Calculations on polar orthorhombic (Pca21) HfO₂ with Ho on 12.5% of the cation sites and compensating vacancies on 3.12% of the O sites (cell and ions relaxed to zero stress, single Hf₂₈Ho₄O₆₂ SQS cell, single-domain state, 1 along the long axis, 3 along P measured from the fluorite phase) with r2SCAN+rVV10 (remark: not checked against measurements) yield an elastic constant C44 of 80 GPa, an elastic constant C55 of 61 GPa and an elastic constant C66 of 107 GPa.
Calculations on the (Nᵢ–Hf_{Al}) defect complex in 2H-AlN (charge +1, spin 1/2, about C1 symmetry, nucleus: Al with 4 N at 1.85 to 1.87 Å, 2.75 Å from the atom with the most spin) with r2SCAN on HSE06 geometries yield a quadrupole coupling eQVzz/h of ²⁷Al of 7.88 MHz and a net spin on the atom (in its Voronoi cell) of 0.026 electrons.
Calculations on a shorted capacitor of monoclinic (P21/c) Hf0.5Zr0.5O2 (001) between Ni(001) electrodes (8 cation planes thick, ordered alloy, clamped to the polar phase's lattice, twofold axis a along the polar phase's long axis, fcc Ni strained to fit the film, abrupt single-domain model) with LDA on r2SCAN+rVV10 geometries (remark: not checked against measurements) yield an out-of-plane electric field in the film (magnitude) of 0.0 MV/cm.
Calculations on the (V_{O}–Si_{Hf}) defect complex in monoclinic HfO₂ (space group P2₁/c, no. 14) (3-coordinate O site, mean O–Hf bond length 2.08 Å, spin-only moments 1 μB (charge +1) and 0 μB (charge 0), charge 0 in a higher-lying local minimum) with HISS (remark: one charge is never the lowest (negative U); the host also self-traps holes; such values missed their lab check) yield an emission width at 0 K (hole capture at charge 0) of 0.52 eV.